| Formula | Space group | Functional | ΔH_f [eV atom⁻¹] | measured |
|---|---|---|---|---|
| orthorhombic InLiSiS4 | Imma | r²SCAN+rVV10 | -0.86 | - |
| B1 cadmium(II) sulfide | - | HSE06 | -0.64 | CdS (P63mc): formation enthalpy = -34 kcal/mol |